## Sn2InPd8 (space group C2/m)
GGA-PBEsol results
volume: 16.0 Å³ per atom